{"formula": "diamond (carbon)", "case": "Hf on a lattice site (HfC), charge -1, spin 1/2, about D2d symmetry, nucleus: C with 4 C at 1.49 to 1.57 Å, 2.6 Å from the atom with the most spin, mean of 8 alike", "xc": "DD-PBE0 on HSE06 geometries", "A_iso(¹³C) [MHz]": 61.1, "dipolar part of the ¹³C hyperfine interaction, (A∥ − A_iso)/2 [MHz]": 0.84, "site spin magnetisation (Voronoi-cell integration) [electrons]": 0.017}
{"formula": "4H-silicon carbide", "sg": "P63mc", "case": "Si on the C site complexed with a substitutional Al impurity at the Si site (SiC–AlSi), 4H polytype, charge 0, spin 1/2, on the quasi-cubic site of C and the quasi-cubic site of Si, about C3v symmetry, nucleus: C with 4 Si at 1.87 to 1.90 Å, 3.2 Å from the atom with the most spin, mean of 3 alike", "xc": "r²SCAN on HSE06 geometries", "remark": "in a test radical the isotropic part was over 25% off the all-electron value", "A_iso(¹³C) [MHz]": 13.9, "dipolar part of the ¹³C hyperfine interaction, (A∥ − A_iso)/2 [MHz]": 3.38}